According to TASK, CdZn<sub>4</sub>S<sub>3</sub>Te<sub>2</sub> in Imm2 has a m<sub>h</sub>* (harmonic average over directions) of 0.559 m_e. According to r2SCAN meta-GGA, Cs4KH5 in R-3m (remark: doubtful) has a m<sub>h</sub>* (harmonic average over directions) of 0.795 m_e.